Calculated properties

When Al3Ni5 (Cmmm) is calculated with LDA, the electronic density of states near the Fermi level (within about 0.2 eV) is 0.466 states/eV per atom.
We ran r²SCAN on quaternary Heusler CoCrFeGa (remark: doubtful: the cells may be in different spin or electronic states, so their differences needn't come from the stated change) and found that its electronic density of states near the Fermi level (within about 0.2 eV) is 1.115 states/eV per atom, its average vF is 2.095 10⁵ m/s, its DOS spin polarization near EF is -11.47 % and its largest atomic spin magnetic moment is 2.198 Bohr magnetons.
When Be5Ti (P6/mmm) is calculated with r²SCAN, the electronic density of states near the Fermi level (within about 0.2 eV) is 0.300 states/eV per atom, the ħω_p (directional average) is 3.367 eV, the bare in-plane plasma frequency ωp,ab is 3.421 eV, the Drude plasma energy ħω_p along the c axis is 3.256 eV, the orientation-averaged ρλ product is 17.20 10⁻¹⁶ Ω m² and the in-plane ρ0 × λ (⊥ c) is 15.38 10⁻¹⁶ Ω m².
We ran sX-LDA on Ti2Si2TeSe (P4mm) (on the lattice of Zr2Si2TeSe) (remark: doubtful: a control may not isolate what it is meant to, or may not be quite as described) and found that its electronic density of states near the Fermi level (within about 0.2 eV) is 0.197 states/eV per atom.